clean Cu(100), ordered monolayer of the amine C4H11N (R-NH2 → RNH2*, R = butyl), molecules packed at 3.94 per nm², 1 to a cell by r2SCAN+rVV10 on rev-vdW-DF2 geometries (remark: not checked against measurements) -> grafting energy per molecule from the vapour onto the ungrafted surface (favourable when negative) -1.12 eV, work function of the bare surface 4.66 eV
bare α-Al2O3(0001), ordered monolayer of the amine C10H6F17N (R-NH2 → RNH2*, R = 1H,1H,2H,2H-perfluorodecyl), 2.56 molecules per nm², 1 per cell by r2SCAN+rVV10 on rev-vdW-DF2 geometries (remark: not checked against measurements) -> grafting energy per molecule from the vapour onto the ungrafted surface (favourable when negative) -2.78 eV
clean W(110), ordered monolayer of the amine C6H7N (R-NH2 → RNH2*, R = phenyl), molecules packed at 3.54 per nm², 1 to a cell by rev-vdW-DF2 (remark: not checked against measurements) -> grafting energy per molecule from the vapour onto the ungrafted surface (favourable when negative) -1.33 eV, SAM formation energy per area vs the unfunctionalized surface and gas-phase precursor (favorable when negative) -4.7 eV/nm², work function of the bare surface 5.07 eV
pristine m-HfO2(001), ordered monolayer of the phosphonic acid C10H6F17O3P (R-PO(OH)2 → RPO3H* + H*, R = 1H,1H,2H,2H-perfluorodecyl, H* on a surface anion), molecules packed at 2.53 per nm², 2 to a cell by optB88-vdW on rev-vdW-DF2 geometries (remark: not checked against measurements; protons moved, so the layer isn't quite the equation's product; includes a rearrangement of the surface) -> grafting energy per molecule from the vapour onto the ungrafted surface (favourable when negative) -5.02 eV